compound; space group; case; theory; result
LaCu2B2C; I4/mmm; (110) surface; r2SCAN; surface energy 1.20 J/m²
cubic Ac₂CuNi; Fm-3m; -; r2SCAN; volume 26.0 Å³ per atom
hexagonal AuBaH; P6₃/mmc; -; r2SCAN+rVV10; formation energy -0.57 eV per atom
monoclinic LiSe₃Ta; C2; -; HSE06; calculated band gap 1.08 eV
tetragonal Ni₃Sb₃Sc₂Tb; I-4m2; -; r2SCAN; "density 7.46 g/cm³; energy above competing phases 15 meV/atom"
tetragonal Be₃I₂Te₂; I-42d; -; r2SCAN+rVV10; "density 4.92 g/cm³; energy above competing phases 12 meV/atom; cohesive energy 3.33 eV/atom"
monoclinic GeI₄Mg; C2/m; -; HSE06+D3; calculated band gap 2.87 eV
zinc blende beryllium selenide; -; -; r2SCAN; formation energy -0.94 eV per atom